Calculated properties

| crystal | case | functional | remark | result |
|---|---|---|---|---|
| W(110)-(2×1) with 0.5 ML of O in threefold hollow sites | surface W atom (bonded to O and 10 W, and to Cl of the adsorbate; 1.1 Å below the adsorbate-free surface's top heavy atom; one of 2 alike) beside the adsorbed product of the step MoO2Cl2 → MoO2Cl* + Cl*, coverage = 0.88/nm2 | r2SCAN on r2SCAN+rVV10 geometries | the product may have lower forms | Bader charge of W (ground state) 0.43 e; Bader charge of W (with the core hole, counting its charge) -0.12 e |
| Mo(110)-(2×1) with 0.5 ML of O in threefold hollow sites | W atom (bonded to 5 Cl, and to O of the surface) of intact adsorbed WCl5, coverage = 0.89/nm2 | r2SCAN on r2SCAN+rVV10 geometries | partly dissociated, with a bond stretched by over 18%; at best metastable, as a reacted form is lower | Bader charge of W (ground state) 2.08 e; local spin moment of W (ground state) 1.37 μB |